crystal & system & method & result \\
\hline
[RuOF$_{4}$(HF)] (solvent: water) & distorted octahedral, triplet & B3LYP-D4/C-PCM with no outer waters & F-H bond distance (most positive H) 0.945 angstrom; zero-point energy 60.9 kJ/mol; number of atoms coordinated to Ru 6 \\
[VOF$_{3}$(HF)(H$_{2}$O)] (solvent: water) & singlet state, distorted octahedral geometry & B3LYP-D4/C-PCM with no outer waters & F-H bond distance (most positive H) 0.938 angstrom; zero-point energy 120.5 kJ/mol; number of atoms coordinated to V 6 \\